Relaxed structures from a DFT study of these cases:
- (1,3-cyclohexadiene)(methylcyclopentadienyl)iridium adsorbed on a full inhibitor layer of aniline (bound by aniline → C6H6N* + ½ H2; 5.4 per nm²) on bare Cu(111)
- the reaction Ir(MeCp)(chd) → C12H14Ir* + H* (by C-H scission; Ir(MeCp)(chd) = (1,3-cyclohexadiene)(methylcyclopentadienyl)iridium) at a full inhibitor layer of aniline (bound by aniline → C6H6N* + ½ H2; 5.4 per nm²) on bare Cu(111)
- the reaction Ir(MeCp)(chd) → Ir(chd)* + MeCp* (Ir(MeCp)(chd) = (1,3-cyclohexadiene)(methylcyclopentadienyl)iridium) at a full inhibitor layer of aniline (bound by aniline → C6H6N* + ½ H2; 5.4 per nm²) on bare Cu(111)
- the reaction [C6H6N]* + Ir(MeCp)(chd) → MeCp* + [C6H6N]Ir(chd) (Ir(MeCp)(chd) = (1,3-cyclohexadiene)(methylcyclopentadienyl)iridium) at a full inhibitor layer of aniline (bound by aniline → C6H6N* + ½ H2; 5.4 per nm²) on bare Cu(111)
- (1,3-cyclohexadiene)(methylcyclopentadienyl)iridium adsorbed on a full inhibitor layer of aniline (bound by aniline → C6H6N* + ½ H2; 5.4 per nm²), less one molecule per cell, on bare Cu(111)
- the reaction [C6H6N]* + Ir(MeCp)(chd) → MeCp* + [C6H6N]Ir(chd) (Ir(MeCp)(chd) = (1,3-cyclohexadiene)(methylcyclopentadienyl)iridium) at a full inhibitor layer of aniline (bound by aniline → C6H6N* + ½ H2; 5.4 per nm²), less one molecule per cell, on bare Cu(111)
- the reaction Ir(MeCp)(chd) → C12H14Ir* + H* (by C-H scission; Ir(MeCp)(chd) = (1,3-cyclohexadiene)(methylcyclopentadienyl)iridium) at a full inhibitor layer of aniline (bound by aniline → C6H6N* + ½ H2; 5.4 per nm²), less one molecule per cell, on bare Cu(111)
- the reaction Ir(MeCp)(chd) → Ir(chd)* + MeCp* (Ir(MeCp)(chd) = (1,3-cyclohexadiene)(methylcyclopentadienyl)iridium) at a full inhibitor layer of aniline (bound by aniline → C6H6N* + ½ H2; 5.4 per nm²), less one molecule per cell, on bare Cu(111)

They can include metastable forms and reference structures, such as a clean host or a free molecule. Learned potentials proposed many of the starting structures, and made any amorphous part.

A slab (C54Cu108H57IrN7), relaxed in r2SCAN+rVV10 with the first 54 atoms held:
227
Lattice="13.0813 0 0 -6.5407 11.3288 0 0 0 30" pbc="T T F"
Cu 2.907 0 6
Cu 7.267 0 6
Cu 11.628 0 6
Cu 0.727 1.259 6
Cu 5.087 1.259 6
Cu 9.448 1.259 6
Cu -1.454 2.518 6
Cu 2.907 2.518 6
Cu 7.267 2.518 6
Cu 0.727 3.776 6
Cu 5.087 3.776 6
Cu 9.448 3.776 6
Cu -1.454 5.035 6
Cu 2.907 5.035 6
Cu 7.267 5.035 6
Cu -3.634 6.294 6
Cu 0.727 6.294 6
Cu 5.087 6.294 6
Cu -1.454 7.553 6
Cu 2.907 7.553 6
Cu 7.267 7.553 6
Cu -3.634 8.811 6
Cu 0.727 8.811 6
Cu 5.087 8.811 6
Cu -5.814 10.07 6
Cu -1.453 10.07 6
Cu 2.907 10.07 6
Cu 1.454 0 8.056
Cu 5.814 0 8.056
Cu 10.174 0 8.056
Cu -0.727 1.259 8.056
Cu 3.634 1.259 8.056
Cu 7.994 1.259 8.056
Cu 1.454 2.518 8.056
Cu 5.814 2.518 8.056
Cu 10.174 2.518 8.056
Cu -0.727 3.776 8.056
Cu 3.634 3.776 8.056
Cu 7.994 3.776 8.056
Cu -2.907 5.035 8.056
Cu 1.454 5.035 8.056
Cu 5.814 5.035 8.056
Cu -0.727 6.294 8.056
Cu 3.634 6.294 8.056
Cu 7.994 6.294 8.056
Cu -2.907 7.553 8.056
Cu 1.454 7.553 8.056
Cu 5.814 7.553 8.056
Cu -5.087 8.811 8.056
Cu -0.727 8.811 8.056
Cu 3.634 8.811 8.056
Cu -2.907 10.07 8.056
Cu 1.454 10.07 8.056
Cu 5.814 10.07 8.056
Cu 8.716 0 10.084
Cu 13.05 0.002 10.058
Cu 6.533 1.246 10.064
Cu 10.883 1.24 10.144
Cu 2.186 1.273 10.101
Cu -0.035 2.508 10.087
Cu 4.352 2.506 10.104
Cu 8.726 2.494 10.081
Cu -2.159 3.788 10.144
Cu 2.178 3.758 10.071
Cu 6.513 3.789 10.14
Cu -0.003 5.04 10.127
Cu 4.372 5.007 10.12
Cu 8.677 5.014 10.1
Cu -2.163 6.267 10.096
Cu 2.144 6.302 10.146
Cu 0.015 7.526 10.121
Cu 4.323 7.495 10.14
Cu 8.722 7.537 10.089
Cu -2.203 8.802 10.116
Cu 2.17 8.805 10.115
Cu 6.541 8.774 10.068
Cu -0.007 10.012 10.133
Cu -4.351 10.052 10.057
Cu 4.369 10.062 10.084
Cu -2.156 11.284 10.107
Cu 6.537 6.312 10.15
Cu 2.869 5.036 12.045
Cu 5.106 8.761 12.047
Cu -5.83 10.111 11.979
Cu 0.727 1.234 12.079
Cu 5.119 1.198 12.084
Cu 7.255 2.497 12.068
Cu 0.734 3.711 12.057
Cu 9.422 3.768 12.083
Cu -3.593 6.234 12.053
Cu -1.46 7.541 12.056
Cu 2.935 10.105 12.061
Cu -3.634 11.32 12.057
Cu 0.707 11.303 12.069
Cu 9.375 1.251 12.19
Cu 2.881 2.515 12.207
Cu 11.606 2.5 12.182
Cu 5.085 3.646 12.234
Cu 7.267 5.065 12.234
Cu 5.04 6.197 12.223
Cu 2.92 7.568 12.243
Cu 7.334 7.61 12.193
Cu 0.715 8.734 12.222
Cu -3.631 8.797 12.162
Cu 5.129 11.271 12.21
Cu -1.436 5.001 12.325
Cu 0.71 6.194 12.314
Cu -1.458 10.057 12.267
N 3.848 3.093 13.843
N 6.295 5.895 13.818
N -4.787 8.519 13.798
N 2.125 8.241 13.905
N -0.414 5.625 14.001
H 6.289 6.901 13.999
N -1.397 9.267 14.016
H -5.166 9.436 14.023
H 2.969 0.552 14.058
H 1.984 9.237 14.06
C 11.118 2.148 14.25
H 0.746 3.182 14.22
H 3.831 4.058 14.17
H -3.528 6.162 14.155
H -2.127 8.594 14.237
C 9.801 0.253 14.31
C 11.969 1 14.346
C 9.765 1.673 14.255
H 7.294 3.484 14.333
H -0.792 6.526 14.291
H 6.689 0.101 14.374
C 4.632 11.155 14.392
H 8.907 2.283 14.501
H -1.669 3.144 14.549
H 2.588 5.669 14.47
H 4.573 8.989 14.486
H -0.054 1.026 14.573
H 2.403 10.981 14.571
H 6.166 9.712 14.755
C 5.1 9.841 14.927
C 3.392 0.965 14.979
C 3.874 2.277 14.986
C -4.432 7.928 15.018
C 6.464 5.31 15.08
C -3.751 6.708 15.077
C 0.523 3.675 15.17
C 7.054 4.052 15.232
C -0.047 4.95 15.16
C 2.399 7.69 15.157
C -0.835 9.698 15.198
C 2.67 6.329 15.332
C -0.015 10.834 15.276
H 4.934 9.794 16.008
C 3.378 0.196 16.13
H 5.645 6.994 16.143
H -3.512 10.504 16.082
C 4.326 2.784 16.212
H 4.727 3.785 16.245
C 6.123 6.024 16.239
C -4.75 8.554 16.235
H -5.315 9.48 16.234
H 2.233 9.567 16.194
H 1.392 2.084 16.302
H -2.868 5.204 16.298
C -3.388 6.151 16.291
C 2.451 8.512 16.295
C 0.852 3.02 16.359
C -0.221 5.583 16.423
H -0.565 6.609 16.442
H -1.822 8.2 16.381
C -1.131 9.033 16.406
H 7.669 0.802 16.523
H 10.173 3.261 16.48
C 7.339 3.555 16.491
C 0.497 11.254 16.493
H 7.823 2.597 16.59
C 2.948 5.821 16.588
H 3.081 4.756 16.707
H 10.044 0.715 16.771
C 3.807 0.721 17.341
C 4.28 2.027 17.371
C 10.287 2.802 17.45
C -4.351 8.013 17.446
C 6.399 5.511 17.496
C -3.667 6.804 17.485
C 2.755 8.003 17.546
C 10.226 1.376 17.611
C 0.635 3.64 17.612
C 7.022 4.277 17.634
C 0.133 4.969 17.59
C -0.609 9.456 17.614
C 3.005 6.646 17.706
C 0.221 10.572 17.672
Ir -0.926 1.994 18.053
H 5.476 10.05 18.109
H 3.8 0.105 18.232
H 1.528 1.113 18.259
H 4.644 2.462 18.296
N 0.583 0.767 18.402
H 6.146 6.098 18.371
H -3.38 6.367 18.434
H -4.593 8.533 18.363
H 2.776 8.676 18.398
H 1.208 3.326 18.481
H -2.065 4.522 18.469
H 0.057 5.521 18.521
H -0.868 8.916 18.519
C 10.732 3.486 18.617
H 7.266 3.883 18.613
H 0.633 10.916 18.614
H 3.222 6.229 18.682
C 10.544 0.928 18.938
C 6.188 9.913 18.914
C -5.938 10.918 19.136
H 4.113 11.188 19.077
H 5.397 8.016 19.489
C 6.162 8.761 19.683
C 10.199 3.168 19.992
C 9.97 1.658 20.134
C -4.956 10.672 20.112
H 8.899 1.43 20.21
H 9.278 3.735 20.178
H 2.338 0.102 20.301
H 10.927 3.512 20.732
C 7.118 8.547 20.672
C -4.972 9.505 20.865
H 10.432 1.276 21.045
H 7.1 7.646 21.273
H -4.212 9.352 21.622

A slab (C42Cu108H43N6), relaxed in r2SCAN+rVV10 with the first 54 atoms held:
199
Lattice="13.0813 0 0 -6.5407 11.3288 0 0 0 30" pbc="T T F"
Cu 2.907 0 6
Cu 7.267 0 6
Cu 11.628 0 6
Cu 0.727 1.259 6
Cu 5.087 1.259 6
Cu 9.448 1.259 6
Cu -1.454 2.518 6
Cu 2.907 2.518 6
Cu 7.267 2.518 6
Cu 0.727 3.776 6
Cu 5.087 3.776 6
Cu 9.448 3.776 6
Cu -1.454 5.035 6
Cu 2.907 5.035 6
Cu 7.267 5.035 6
Cu -3.634 6.294 6
Cu 0.727 6.294 6
Cu 5.087 6.294 6
Cu -1.454 7.553 6
Cu 2.907 7.553 6
Cu 7.267 7.553 6
Cu -3.634 8.811 6
Cu 0.727 8.811 6
Cu 5.087 8.811 6
Cu -5.814 10.07 6
Cu -1.453 10.07 6
Cu 2.907 10.07 6
Cu 1.454 0 8.056
Cu 5.814 0 8.056
Cu 10.174 0 8.056
Cu -0.727 1.259 8.056
Cu 3.634 1.259 8.056
Cu 7.994 1.259 8.056
Cu 1.454 2.518 8.056
Cu 5.814 2.518 8.056
Cu 10.174 2.518 8.056
Cu -0.727 3.776 8.056
Cu 3.634 3.776 8.056
Cu 7.994 3.776 8.056
Cu -2.907 5.035 8.056
Cu 1.454 5.035 8.056
Cu 5.814 5.035 8.056
Cu -0.727 6.294 8.056
Cu 3.634 6.294 8.056
Cu 7.994 6.294 8.056
Cu -2.907 7.553 8.056
Cu 1.454 7.553 8.056
Cu 5.814 7.553 8.056
Cu -5.087 8.811 8.056
Cu -0.727 8.811 8.056
Cu 3.634 8.811 8.056
Cu -2.907 10.07 8.056
Cu 1.454 10.07 8.056
Cu 5.814 10.07 8.056
Cu 13.045 -0.001 10.06
Cu 6.531 1.237 10.063
Cu 2.182 1.268 10.099
Cu -0.039 2.505 10.087
Cu 4.353 2.499 10.105
Cu 8.724 2.482 10.091
Cu -2.162 3.782 10.144
Cu 2.178 3.756 10.066
Cu 6.515 3.777 10.144
Cu -0.004 5.035 10.113
Cu 4.377 4.999 10.118
Cu 8.678 5.001 10.104
Cu -2.164 6.264 10.091
Cu 2.148 6.301 10.136
Cu 0.013 7.528 10.119
Cu 4.331 7.49 10.138
Cu 8.72 7.532 10.089
Cu -2.211 8.798 10.111
Cu 2.168 8.8 10.109
Cu 6.543 8.767 10.068
Cu -4.356 10.046 10.059
Cu -0.01 10.004 10.143
Cu 4.373 10.055 10.081
Cu -2.159 11.279 10.105
Cu 2.174 11.326 10.09
Cu 10.877 1.238 10.167
Cu 6.543 6.302 10.158
Cu 0.736 3.711 12.046
Cu 2.881 5.037 12.036
Cu 9.482 6.227 12.045
Cu -1.467 7.553 12.049
Cu -5.838 10.11 11.984
Cu 2.95 10.104 12.041
Cu 0.72 1.233 12.079
Cu 5.119 1.186 12.082
Cu 7.253 2.481 12.078
Cu 9.425 3.749 12.09
Cu 5.114 8.763 12.051
Cu -3.638 11.31 12.052
Cu 0.709 11.295 12.074
Cu 9.372 1.239 12.243
Cu 2.882 2.507 12.188
Cu 11.61 2.511 12.195
Cu 5.084 3.635 12.245
Cu 7.267 5.039 12.247
Cu 5.047 6.194 12.222
Cu 2.938 7.578 12.23
Cu 7.323 7.599 12.191
Cu 0.731 8.729 12.248
Cu -3.65 8.787 12.17
Cu 5.116 11.28 12.224
Cu -1.44 5.013 12.293
Cu 0.727 6.197 12.262
Cu -1.466 10.044 12.265
N 3.829 3.074 13.838
N 6.281 5.813 13.834
N -4.803 8.449 13.819
N -0.383 5.722 13.897
N 2.114 8.356 13.856
H 2.935 0.535 14.031
H 6.293 6.82 14.006
N -1.485 9.249 14.014
H 2.08 9.36 14.019
H 0.962 3.364 14.144
H -5.178 9.366 14.051
H 3.803 4.04 14.164
H 9.49 6.063 14.152
H -0.788 6.61 14.191
H -2.225 8.584 14.224
C 9.787 1.791 14.329
C 11.145 2.245 14.282
H 6.599 0.076 14.376
C 9.795 0.376 14.39
C 11.978 1.081 14.35
H 7.337 3.453 14.415
H 2.551 5.77 14.394
C 4.62 11.25 14.424
H 4.541 9.082 14.534
H -0.04 1.092 14.559
H 8.944 2.423 14.563
H -1.62 3.235 14.577
H 2.392 11.116 14.664
H 6.139 9.79 14.783
C 3.314 0.955 14.967
C 3.807 2.262 14.985
C -4.476 7.829 15.031
C 5.076 9.932 14.966
C 0.606 3.798 15.084
C -0.061 5.027 15.074
C 6.395 5.237 15.107
C 9.259 6.593 15.081
C 2.328 7.775 15.115
C -0.945 9.687 15.204
C 7.025 4.004 15.3
C 2.58 6.41 15.275
C -0.129 10.826 15.283
H 4.913 9.893 16.049
C 3.225 0.2 16.125
H 5.464 6.896 16.113
H -3.664 10.508 16.064
H 1.339 2.153 16.24
C 4.208 2.774 16.226
C 5.972 5.946 16.242
H 2.132 9.632 16.18
C 0.825 3.105 16.266
H 4.615 3.773 16.269
H 10.047 5.02 16.287
C -0.417 5.57 16.317
C 9.571 5.992 16.288
H -0.852 6.559 16.347
C -4.811 8.431 16.257
C 2.337 8.575 16.267
H -5.363 9.363 16.259
H -1.95 8.197 16.383
C -1.263 9.034 16.412
H 7.51 0.823 16.534
C 2.794 5.872 16.531
C 0.35 11.267 16.505
C 7.29 3.537 16.575
H 2.924 4.805 16.632
H 7.85 2.622 16.704
C 3.588 0.737 17.352
C 4.085 2.035 17.388
C 0.409 3.631 17.483
C -0.195 4.884 17.497
C 6.199 5.449 17.515
C -3.798 6.625 17.492
C -4.457 7.849 17.464
C 2.57 8.035 17.521
C -0.765 9.472 17.624
C 6.873 4.247 17.695
C 2.797 6.673 17.665
C 0.052 10.596 17.686
H 3.513 0.142 18.253
H 4.397 2.479 18.327
H 0.591 3.088 18.402
H -0.483 5.346 18.436
H 5.86 6.022 18.37
H -3.545 6.153 18.432
H -4.722 8.347 18.389
H 2.551 8.689 18.386
H -1.034 8.938 18.529
H 2.958 6.233 18.642
H 0.437 10.955 18.633
H 7.087 3.876 18.689
